PBEsol on HSE06 geometries predicts that a vacancy of Al in θ-Al2O3 in C2/m (charge 0, spin 3/2, on the Al site with 4 O at a mean 1.77 Å, about C2 symmetry, nucleus: O with 3 Al at 1.75 to 1.85 Å, 2.7 Å from the atom with the most spin, mean of 2 alike) (remark: the ground state is unsure) has an a_iso(¹⁷O) of -1.44 MHz, an axial component of the ¹⁷O hyperfine tensor, (A∥ − A_iso)/2 of -2.09 MHz, a ¹⁷O quadrupole coupling constant of 3.20 MHz and a local spin population from Voronoi analysis of 0.039 electrons. rev-vdW-DF2 gives RuI3 adsorbed on Al-terminated RuAl(100) (remark: this method missed its lab check; some starts fell apart, so it may be short-lived) an adsorption energy (negative values indicate binding) of -5.75 eV and a formation energy E_f with respect to solid ruthenium and gaseous HI and H₂ of -4.06 eV.